Computed values

Within EAM (force field), Cu$_4$Ti$_3$ (I4/mmm) (+2% biaxial strain parallel to (001)) is found to have a softest optical mode frequency at q = 0 (negative if unstable) of 99.33 cm^-1. HOF (P212121) (at 2 GPa) was studied in MACE-MPA-0+D3(BJ) (machine-learned potential) (remark: doubtful: it relaxed to a cell whose proportions differ from the given one's by over 8%), where its softest optical mode frequency at q = 0 (negative if unstable) equals 94.10 cm^-1. Within DFT-r2SCAN, WPdPt (Cmcm) (+1.2% biaxial strain in the (100) plane) is found to have a softest optical mode frequency at q = 0 (negative if unstable) of 79.39 cm^-1. CuYOSe (P4/nmm) (under an applied pressure of 5 GPa) was studied in N12, where its softest optical mode frequency at q = 0 (negative if unstable) equals 85.14 cm^-1, its one-third of the trace of the high-frequency dielectric tensor equals 7.942, its long-wavelength refractive index n$_∞$ averaged over polarisation directions equals 2.818 and its birefringence (n$_e$ − n$_o$) equals -0.247. Within DFT-r2SCAN, Be3Zn3S5Se (P3m1) is found to have a softest optical mode frequency at q = 0 (negative if unstable) of 47.69 cm^-1, a one-third of the trace of the high-frequency dielectric tensor of 5.322, a long-wavelength refractive index n$_∞$ averaged over polarisation directions of 2.307 and a birefringence (n$_e$ − n$_o$) of 0.031. Cu$_4$AgLi$_5$ (Cmmm) (under uniaxial strain of -1.5% in the [100] direction) was studied in MACE-MPA-0 (machine-learned potential), where its softest optical mode frequency at q = 0 (negative if unstable) equals 60.18 cm^-1. Al$_3$GaP$_2$Sb$_2$ (P$\bar{4}$m2) (under uniaxial strain of -1% in the [001] direction) was studied in DFT-r2SCAN, where its softest optical mode frequency at q = 0 (negative if unstable) equals 57.83 cm^-1. Ag$_2$ScSi$_2$ (I4/mmm) was studied in SevenNet-l3i5 (machine-learned potential), where its softest optical mode frequency at q = 0 (negative if unstable) equals 57.11 cm^-1. NiYAs (P6$_3$/mmc) was studied in DFT (LDA), where its softest optical mode frequency at q = 0 (negative if unstable) equals 34.22 cm^-1. Within DFT-PBEsol, HgAgNaGeSSe$_3$ (P1) is found to have a softest optical mode frequency at q = 0 (negative if unstable) of 25.38 cm^-1. Within DFT-PBEsol, Ga2Al3P5 (R3m) is found to have a softest optical mode frequency at q = 0 (negative if unstable) of 63.82 cm^-1, a one-third of the trace of the high-frequency dielectric tensor of 9.187, a long-wavelength refractive index n$_∞$ averaged over polarisation directions of 3.031 and a birefringence (n$_e$ − n$_o$) of -0.021. Within DFT-r2SCAN, TaPt2 (Cmcm) (+1.5% uniaxial strain along [100], other dimensions held) is found to have a softest optical mode frequency at q = 0 (negative if unstable) of 47.19 cm^-1. BiGaSeO6 (P312) was studied in DFT-PBEsol, where its softest optical mode frequency at q = 0 (negative if unstable) equals 97.78 cm^-1, its one-third of the trace of the high-frequency dielectric tensor equals 5.641, its long-wavelength refractive index n$_∞$ averaged over polarisation directions equals 2.375 and its birefringence (n$_e$ − n$_o$) equals 0.042. Sr$_4$BaN$_2$O$_2$ (C2/m) was studied in DFT-HSE06, where its softest optical mode frequency at q = 0 (negative if unstable) equals -62.90 cm^-1. Within DFT-HSE06, HP-clinoenstatite MgSiO$_3$ (under an applied pressure of 8 GPa) is found to have a softest optical mode frequency at q = 0 (negative if unstable) of 171.8 cm^-1. Mn2NiSn (F-43m) was studied in DFT-PBEsol (remark: not the ground state; doubtful: the cells may be in different spin or electronic states, so their differences needn't come from the stated change), where its softest optical mode frequency at q = 0 (negative if unstable) equals 178.1 cm^-1. Within PET-MAD-S 1.6+D3(BJ) (machine-learned potential), AlMg$_2$AgTe$_4$ (I$\bar{4}$2m) (under an applied pressure of 1.5 GPa) is found to have a softest optical mode frequency at q = 0 (negative if unstable) of 31.63 cm^-1. Within DFT-PBEsol, Hf$_2$CdZnMg$_2$O$_8$ (Imm2) is found to have a softest optical mode frequency at q = 0 (negative if unstable) of 71.27 cm^-1, a one-third of the trace of the high-frequency dielectric tensor of 4.161 and a long-wavelength refractive index n$_∞$ averaged over polarisation directions of 2.040. Sr$_2$Se$_3$ (I4$_1$md) (lattice parameters set to Ba$_2$Se$_3$ values) was studied in PET-OMat-S (machine-learned potential), where its softest optical mode frequency at q = 0 (negative if unstable) equals -54.91 cm^-1. HgMgSi$_2$As$_3$P (P1) was studied in DFT-PBEsol, where its softest optical mode frequency at q = 0 (negative if unstable) equals 44.28 cm^-1. Within GFN1-xTB (tight binding), B$_4$P$_3$N (Imm2) (+2% biaxial strain parallel to (010)) is found to have a softest optical mode frequency at q = 0 (negative if unstable) of -167.7 cm^-1. Ag2AlBS4 (I-4) was studied in DFT-PBEsol, where its softest optical mode frequency at q = 0 (negative if unstable) equals 35.18 cm^-1, its one-third of the trace of the high-frequency dielectric tensor equals 7.043, its long-wavelength refractive index n$_∞$ averaged over polarisation directions equals 2.654 and its birefringence (n$_e$ − n$_o$) equals -0.102. Fr$_6$H$_2$BrCl$_3$ (Cm) (-3% biaxial strain parallel to (100)) was studied in DFT-PBEsol, where its softest optical mode frequency at q = 0 (negative if unstable) equals 21.05 cm^-1, its one-third of the trace of the high-frequency dielectric tensor equals 2.960 and its long-wavelength refractive index n$_∞$ averaged over polarisation directions equals 1.720. Within DFT-PBEsol, AlCo$_7$ (Fm$\bar{3}$m) (+1.5% strain along [001], no Poisson relaxation) is found to have a softest optical mode frequency at q = 0 (negative if unstable) of 90.92 cm^-1.